Computed values

## Li4CrBr6F (space group F-43m, no. 216)
r²SCAN+U results
ΔHf: -1.67 eV per atom

## Cs3NiO2(O2)2 (space group P-1, no. 2)
r²SCAN+U results
V/N: 22.6 Å3/atom

## YNi2Ga3 (space group P6/mmm, no. 191)
DFT (r2SCAN) results
net magnetic moment μ: 0.00 μB/atom

## LiMnF3 (space group P1, no. 1)
DFT (r2SCAN) results
remark: the magnetic order is undecided
net magnetic moment μ: 0.00 μB/atom

## Rb2AgIrBr6 (space group Fm-3m, no. 225)
hybrid DFT (HSE06) results
computed VBM–CBM gap: 1.60 eV

## KBaMo2O6 (space group F-43m, no. 216)
r²SCAN+U results
net magnetic moment μ: 0.00 μB/atom

## KCl3 (space group R-3m, no. 166)
DFT (r2SCAN) results
V/N: 27.2 Å3/atom

## Cu2TaNbO6 (space group R-3, no. 148)
DFT (r2SCAN) results
V/N: 11.0 Å3/atom

## Ba2MoReO6 (space group Fm-3m, no. 225)
r²SCAN+U results
net magnetic moment μ: 0.10 μB/atom

## YOF (space group I-4m2, no. 119)
DFT (r2SCAN) results
net magnetic moment μ: 0.00 μB/atom

## NaBeAs (space group P63/mmc)
hybrid DFT (HSE06) results
computed smallest direct gap: 2.16 eV

## Cs3Ca2Br4Cl3 (space group I4/mmm)
DD-r²SCANH with spin-orbit coupling results
computed VBM–CBM gap: 7.61 eV

## YCoI4F (space group P-42c, no. 112)
r²SCAN+U results
ΔHf: -1.57 eV per atom

## RbRa3Co4O12 (space group Pmm2, no. 25)
r²SCAN+U results
remark: the magnetic order is undecided
net magnetic moment μ: 0.01 μB/atom

## CrPSe2S (space group Fdd2)
DFT (PBE) results
ΔHf: -0.34 eV per atom

## VOICl6 (space group P-1, no. 2)
r²SCAN+D4 results
ΔHf: -1.04 eV per atom